KNaBi8O12I2 (space group Immm) was studied in SevenNet-0 (machine-learned potential) (remark: doubtful: the cell and its end members may not have kept one structure), where its mixing enthalpy with respect to P6/mmm KBi4O6I and P6/mmm NaBi4O6I equals 0.840 meV atom⁻¹.